At the HSE06 (partly with r²SCAN force constants) + T-matrix and Boltzmann transport level, Cu on Si's site in 3C-SiC [F-43m] (charge -1, 2 unpaired electrons, no free-carrier scattering, 1e20 defects/cm³) (remark: the same calculation in r2SCAN missed its lab check on dopants that give free carriers; the defect's scattering is probably a little low; leaves out scattering by the defect's spin or reorientation; may not be converged in the phonon mesh; rough, as its electronic state depends on the k-points) shows a lattice thermal conductivity κL at room temperature for a boundary mean free path of 20 nm of 28.4 W m⁻¹ K⁻¹, a lattice thermal conductivity κL at room temperature for a boundary mean free path of 100 nm of 56.0 W m⁻¹ K⁻¹ and a lattice thermal conductivity κL at room temperature for a boundary mean free path of 1000 nm of 79.4 W m⁻¹ K⁻¹.